{"formula": "In2GaN3", "sg": "Pm", "case": "neutral Ga self-interstitial, calculated in a cell of 24 atoms", "xc": "vdW-DF-C09", "computed energy gap between occupied and unoccupied states [eV]": 0.000}
{"formula": "YScAl3N5", "sg": "Cm", "xc": "SevenNet-0 (machine-learned potential)", "atomic volume [A^3/atom]": 10.8}
{"formula": "ZrTiN2", "sg": "P4/mmm", "case": "O substituting for N (next to 4 Ti and 2 Zr), 25% O", "xc": "r2SCAN+rVV10", "density of electronic states g(E) within roughly 0.4 eV on either side of the Fermi level [states/eV per atom]": 0.509}
{"formula": "Zn16Ga2Se3S6Te9", "sg": "P1", "case": "middle pair", "xc": "PET-OMat-S+D3(BJ) (machine-learned potential)", "E_int of the pair (< 0 for attraction) [eV]": -0.266}